Calculations on interstitial O (O<sub>i</sub>) in AlMo<sub>3</sub> (Pm-3n) (lowest-energy site, O coordinated by 1 Al and 3 Mo) with DFT (r2SCAN) yield a vibrational energy ħω of O in the fixed host (lowest of three modes) of 63 meV, a vibrational energy ħω of O in the fixed host (middle of three modes) of 70 meV and a vibrational energy ħω of O in the fixed host (highest of three modes) of 90 meV.